{"compound": "ZrHf3C2N2", "space_group": "C2/m", "system": "+1.2% biaxial strain in the (001) plane", "method": "PET-OMat-S (machine-learned potential)", "elastic strain energy [meV per atom]": 5.486, "average of the two in-plane principal stresses (tension taken as positive) [GPa]": 5.903}
{"compound": "HfGeZrTiO8", "space_group": "I-4", "system": "+2.4% biaxial strain in the (001) plane", "method": "GGA-PBEsol", "elastic strain energy [meV per atom]": 16.70, "average of the two in-plane principal stresses (tension taken as positive) [GPa]": 10.70}
{"compound": "ZnCdO2", "space_group": "P3m1", "system": "+2% uniaxial strain along [0001], other dimensions held", "method": "GGA-PBEsol", "elastic strain energy [meV per atom]": 2.991, "uniaxial stress (tension positive) [GPa]": 4.008}
{"compound": "Sn3GeSi2", "space_group": "P3m1", "system": "+1% biaxial strain in the (10-10) plane, other dimensions held", "method": "SevenNet-l3i5 (machine-learned potential)", "elastic strain energy [meV per atom]": 1.959, "average of the two in-plane principal stresses (tension taken as positive) [GPa]": 1.087}
{"compound": "ScSbSeTe2", "space_group": "R3m", "system": "-3% biaxial strain in the (0001) plane, other dimensions held", "method": "LDA", "elastic strain energy [meV per atom]": 19.65, "average of the two in-plane principal stresses (tension taken as positive) [GPa]": -4.039}
{"compound": "NbTaC2", "space_group": "P-6m2", "system": "+2.25% biaxial strain in the (10-10) plane", "method": "PET-OMat-S (machine-learned potential)", "elastic strain energy [meV per atom]": 18.97, "average of the two in-plane principal stresses (tension taken as positive) [GPa]": 11.47}
{"compound": "wurtzite SiC", "system": "+0.75% biaxial strain in the (0001) plane", "method": "PET-OMat-S (machine-learned potential)", "elastic strain energy [meV per atom]": 2.115, "average of the two in-plane principal stresses (tension taken as positive) [GPa]": 4.235}
{"compound": "Sn4C3Ge", "space_group": "P3m1", "system": "+1.5% biaxial strain in the (11-20) plane", "method": "PET-MAD-S 1.6 (machine-learned potential)", "elastic strain energy [meV per atom]": 5.007, "average of the two in-plane principal stresses (tension taken as positive) [GPa]": 2.830}